Simulation summary

tetragonal NiTiSi₂ (space group P4/nmm) was studied in PET-OMat-S (machine-learned potential), where its lowest q = 0 optical phonon frequency ν_opt (minus sign if imaginary) equals 149.7 1/cm.
Within r2SCAN+rVV10, orthorhombic Ni₃V₂ (space group Cmcm) (remark: doubtful: it includes the strain energy of another functional's geometry) is found to have an E_form of -0.18 eV per atom.
cubic CoV (space group Pm3̄m) was studied in HSEsol, where its net magnetization equals 1.00 μ_B/atom.
cupric molybdate-III was studied in BLYP (remark: not the ground state), where its largest on-site spin moment equals 0.596 Bohr magnetons.
Within r²SCAN, the neutral point defect Va_{Al} in hexagonal AlV₄MgC₂ (space group P6̄m2) (relative to the pure elements, supercell of 32 atoms) is found to have a formation energy of 3.08 eV.
The point defect Mg_{Sn} (next to 3 Ge and 1 Si) in trigonal ordered Si₀.₅Ge₀.₂₅Sn₀.₂₅ (space group P3m1) (1 in every 12 substituted) was studied in r2SCAN+SOC (remark: doubtful), where its ΔE_sub equals 0.47 eV.
Within PBEsol, orthorhombic Bi₂LiNa₅O₈ (space group Cmmm) (remark: doubtful: it relaxed to a cell whose proportions differ from the given one's by over 8%) is found to have a hole conductivity effective mass (directional harmonic mean) of 2.373 m_e, a median ħω of optical transitions of 4.977 eV and an enthalpy of mixing ΔH_mix from the I4/mmm end members Li₃BiO₄ and Na₃BiO₄ of 3.498 meV atom⁻¹.
Within HISS, monoclinic KGeF₂Cl (space group P2₁/m) is found to have a computed min. direct gap of 5.170 eV.